[DFT-HSE06] GdAg2In (P4/mmm), P4/mmm order with 67% unlike pairs: density of states within about 0.4 eV of the Fermi level = 0.434 states/eV per atom, spin polarisation near the Fermi level = 15.72 %, largest spin moment on one atom = 7.362 μB
[DFT (LDA)] CaMn2Sb2 (P-3m1) (remark: not the ground state): magnetic moment = 1.10 μB/atom
[PET-OMat-S (machine-learned potential)] La5As4Sb (I4/mmm), +1.5% biaxial strain in the (001) plane, other dimensions held: energy relative to the unstrained cell = 6.615 meV/atom, mean in-plane stress, positive in tension = 2.195 GPa
[DFT-r2SCAN] CdHgZn2Te4 (Amm2), Cm order with 46% unlike pairs: calculated band gap = 0.84 eV